## tetragonal Ga2AsP(100) [zincblende (110)]/tetragonal Ba2ZnN2(101) junction
r²SCAN+rVV10 results
work of separation: 0.696 J/m²
shortest distance across: 1.89 Å
interface dipole: 2.83 eV

## trigonal ZrTe2(0001)/cubic GaP(111)B junction
r²SCAN+rVV10 results
remark: this method failed a lab check: work of separation
work of separation: 0.251 J/m²